Calculated properties

Formula & Space group & Case & Method & Remark & Result \\
\hline
vanadium(III) oxychloride (VOCl) & Pmmn & two-dimensional structure, N = 2 layers & PBE+D3(BJ) & - & nearest-neighbor distance averaged over all atoms 2.082 Å; separation of the outermost nuclei along the surface normal 13.03 Å; mean spacing of neighbouring layers 7.847 Å \\
LaRhSi$_{3}$(100) & I4mm & film 6.4 angstroms in thickness & r2SCAN & - & nearest-neighbor distance averaged over all atoms 2.530 Å; separation of the film's two opposite outermost atomic planes 4.382 Å; shortest nearest-neighbor distance 2.297 Å \\
CsRbO$_{2}$(100) & Imm2 & film 4.2 angstroms in thickness & r2SCAN & - & nearest-neighbor distance averaged over all atoms 2.099 Å; separation of the film's two opposite outermost atomic planes 2.731 Å; shortest nearest-neighbor distance 1.507 Å \\
BaSrO$_{2}$(110) & P4/mmm & film 13.6 angstroms in thickness & PBE & - & nearest-neighbor distance averaged over all atoms 2.610 Å; separation of the film's two opposite outermost atomic planes 11.04 Å; shortest nearest-neighbor distance 2.454 Å \\
TiVGeSi$_{3}$(100) & C2 & film 8.3 angstroms in thickness & PBE & - & nearest-neighbor distance averaged over all atoms 2.508 Å; separation of the film's two opposite outermost atomic planes 6.577 Å; shortest nearest-neighbor distance 2.460 Å \\
AgGaAsBr(010) & Cc & film 12.5 angstroms in thickness & PBEsol & - & nearest-neighbor distance averaged over all atoms 2.473 Å; separation of the film's two opposite outermost atomic planes 11.14 Å; shortest nearest-neighbor distance 2.393 Å \\
TiMoGe2 & P-6m2 & (010) surface, 9.1 Å film & PBE & - & nearest-neighbor distance averaged over all atoms 2.589 Å; separation of the film's two opposite outermost atomic planes 7.761 Å; shortest nearest-neighbor distance 2.480 Å \\
gamma-lithium iron(III) oxide(001) & I4$_{1}$/amd & film 4.2 angstroms in thickness & PBE & not the ground state & nearest-neighbor distance averaged over all atoms 2.021 Å; separation of the film's two opposite outermost atomic planes 2.310 Å; shortest nearest-neighbor distance 2.020 Å \\
YCu & - & (110) film, about 7 Å thick, with Zr for the outermost Y & PBE & - & nearest-neighbor distance averaged over all atoms 2.828 Å; separation of the outermost nuclei along the surface normal 4.525 Å; separation between a replacement atom and the closest atom in the rest of the thin film 2.801 Å \\
face-centered cubic copper(111) & - & film 8.4 angstroms in thickness & PBE & - & nearest-neighbor distance averaged over all atoms 2.547 Å; separation of the film's two opposite outermost atomic planes 6.216 Å; shortest nearest-neighbor distance 2.547 Å \\
YBi2SbS6 & Cm & sheet, 2 layers & PBE+D3(BJ) & - & nearest-neighbor distance averaged over all atoms 2.672 Å; separation of the outermost nuclei along the surface normal 15.53 Å; mean spacing of neighbouring layers 9.114 Å \\
ditantalum silicide (Ta$_{2}$Si) & I4/mcm & (100) slab, film 9.2 angstroms in thickness & PBEsol & - & nearest-neighbor distance averaged over all atoms 2.582 Å; separation of the film's two opposite outermost atomic planes 7.497 Å; shortest nearest-neighbor distance 2.518 Å \\
Co3Pd4 & C2/m & (100) surface, 10.5 Å film & LDA & - & nearest-neighbor distance averaged over all atoms 2.489 Å; separation of the film's two opposite outermost atomic planes 9.449 Å; shortest nearest-neighbor distance 2.458 Å \\
PtZnO$_{2}$ & P4/nmm & two-dimensional structure, N = 3 layers & rev-vdW-DF2 & - & nearest-neighbor distance averaged over all atoms 2.060 Å; separation of the outermost nuclei along the surface normal 16.17 Å; mean spacing of neighbouring layers 6.219 Å \\
manganese telluride (MnTe) & P6$_{3}$/mmc & (11-20) slab, film 6.3 angstroms in thickness & PBE & not the ground state & nearest-neighbor distance averaged over all atoms 2.704 Å; separation of the film's two opposite outermost atomic planes 4.505 Å; shortest nearest-neighbor distance 2.692 Å \\
Mg2Sn2As3 & R3m & (11-20) surface, 10.1 Å film & PBE & - & nearest-neighbor distance averaged over all atoms 2.655 Å; separation of the film's two opposite outermost atomic planes 8.707 Å; shortest nearest-neighbor distance 2.562 Å \\
LuLaTe$_{6}$ & Amm2 & two-dimensional structure, 1 monolayer & PBE+D3(BJ) & - & nearest-neighbor distance averaged over all atoms 3.110 Å; separation of the outermost nuclei along the surface normal 9.185 Å; a 4.326 Å \\
Ba$_{2}$PtAuAs$_{2}$(11-20) & P-6m2 & film 4.5 angstroms in thickness & PBE & - & nearest-neighbor distance averaged over all atoms 2.699 Å; separation of the film's two opposite outermost atomic planes 2.912 Å; shortest nearest-neighbor distance 2.420 Å \\
SrPtAs(11-20) & P6$_{3}$/mmc & film 8.6 angstroms in thickness & PBE & - & nearest-neighbor distance averaged over all atoms 2.670 Å; separation of the film's two opposite outermost atomic planes 6.851 Å; shortest nearest-neighbor distance 2.404 Å \\
Nb4PBr & P4mm & (110) surface, 9.5 Å film & PBE & - & nearest-neighbor distance averaged over all atoms 2.597 Å; separation of the film's two opposite outermost atomic planes 8.481 Å; shortest nearest-neighbor distance 2.423 Å \\
K$_{4}$HgP$_{2}$(11-20) & R-3m & film 8.4 angstroms in thickness & PBEsol & - & nearest-neighbor distance averaged over all atoms 2.824 Å; separation of the film's two opposite outermost atomic planes 5.612 Å; shortest nearest-neighbor distance 2.383 Å \\
wurtzite CdS & P63mc & (10-10) surface, 3.6 Å film & PBE & - & nearest-neighbor distance averaged over all atoms 2.478 Å; separation of the film's two opposite outermost atomic planes 1.703 Å; shortest nearest-neighbor distance 2.478 Å \\
YbBiSb(010) & Amm2 & film 9.1 angstroms in thickness & PBE & - & nearest-neighbor distance averaged over all atoms 3.133 Å; separation of the film's two opposite outermost atomic planes 7.302 Å; shortest nearest-neighbor distance 3.025 Å \\
Co$_{3}$Pd(100) & Imm2 & film 6.4 angstroms in thickness & PBEsol & - & nearest-neighbor distance averaged over all atoms 2.386 Å; separation of the film's two opposite outermost atomic planes 5.457 Å; shortest nearest-neighbor distance 2.327 Å \\